DFT results

a free-standing (110) film of 8 cation layers cut from monoclinic (P21/c) Hf0.5Zr0.5O2, Hf and Zr in alternate planes, with 3 × (O added as a peroxide) on each face per 38 Å² cell by r²SCAN+rVV10 (remark: not checked against measurements) -> avg. O bond length (O CN = 3, lower-E_vac side) 2.07 Å, Bader charge averaged over O sites bound to 3 cations on the face of lower vacuum level -1.27 e, mean bond length of peroxide O bound to 1 cation (at the face with the lower vacuum level) 2.04 Å, mean Bader charge of peroxide O bound to 1 cation (at the face with the lower vacuum level) -0.57 e, mean bond length of peroxide O bound to 2 cations (at the face with the lower vacuum level) 2.18 Å, mean Bader charge of peroxide O bound to 2 cations (at the face with the lower vacuum level) -0.65 e